Hg3Sb2Br2 (#2) was studied in r2SCAN+rVV10, where its me* at 8° from [1−10] equals 0.046 m_e, its me* at 11° from [110] equals 0.81 m_e and its me* (⊥ ab) equals 3.1 m_e.

Within DFT-r2SCAN, AuBa2O3 (#63) is found to have an electron effective mass along [001] of 0.91 m_e, an electron effective mass me* along the a direction of 1.3 m_e and an electron effective mass me* along the b direction of 1.6 m_e.